crystal, case, theory, remark, quadrupole coupling eQVzz/h of ²⁷Al [MHz], net spin on the atom (in its Voronoi cell) [electrons]
sinoite (Si2N2O), "Al atom occupying a Si lattice site neighboring a missing O atom, charge 0, spin 1/2, about C1 symmetry, nucleus: Al with 3 N at 1.79 to 1.80 Å, part of the defect, 3.14 Å from the atom with the most spin", r²SCAN on HSE06 geometries, this charge is never the stable one, 19.9, 0.197